DFT results

Crystal  Space group  Case  Method  Surface energy γ [J/m2]
hexagonal BiO4P  P3121, #152  (10-10) surface plane  r2SCAN  0.56